Computed values

compound; space group; system; theory; remark; result
TiMoRu2 intermetallic; P4/mmm; -1.6% (100) biaxial strain; DFT-PBEsol; -; atomic volume 14.0 Å³/atom
bismuth monosulfide; P-3m1; +3.6% [1-100]/[0001] shear strain; rev-vdW-DF2; -; "elastic strain energy 2.692 meV per atom; τ_shear 0.897 GPa"
CoPd2 intermetallic; Cmcm; -; EAM (force field); -; softest optical mode frequency at q = 0 (negative if unstable) 127.5 cm⁻¹
MoCo4Pt intermetallic; F-43m; -; DFT (LDA); doubtful: it includes the strain energy of another functional's geometry; enthalpy of formation -0.07 eV atom⁻¹
gold copper gallium sulfide AuCu2GaS4; I-42m; -1% (001) biaxial strain; DFT (r2SCAN); -; "a 5.345 Å; c-axis lattice parameter 10.64 Å; mass density 5.704 g/cm^3; average nearest-neighbor distance 2.289 Å; minimum first-shell coordination distance d_min of Ga 2.286 Å; longest Ga–neighbour distance in the first coordination sphere 2.286 Å"
BaCaZnBi2 intermetallic; Cmc21; -; optB88-vdW; doubtful: it includes the strain energy of another functional's geometry; enthalpy of formation -0.79 eV atom⁻¹
Hf1 O5 Pb1 Si1; C2/c; +1.5% (100) biaxial strain; DFT (r2SCAN); -; "longest O–neighbour distance in the first coordination sphere 2.020 Å; out-of-plane strain ε⊥ for the (100) orientation -0.675 %"
Ag5Cu2Au intermetallic; Pm; -; EAM (force field); doubtful: it relaxed to a cell whose proportions differ from the given one's by over 8%; atomic volume 16.0 Å³/atom